Calculated properties

At the HSE06 hybrid DFT level, trigonal CaBi<sub>2</sub>O<sub>6</sub> [P-31m] (biaxial ε<sub>∥</sub> = -0.5%, (0001) plane) shows a volume of 15 Å³/atom.